Computed values

KTlSnBr6 (P-31c)
functional: r2SCAN+rVV10
K 3p electron count per atom (filled states): 6.0
K 3p-band center vs. VBM (occupied states): -12.17 eV
Tl 6s electron count per atom (filled states): 2.0
Tl 6s-band center vs. VBM (occupied states): -3.44 eV
Tl 6p electron count per atom (filled states): 0.8
Sn 5s electron count per atom (filled states): 1.2

Cs2NaAsF6 (Fm-3m)
functional: r2SCAN
splitting of the top two valence bands: 2.43 eV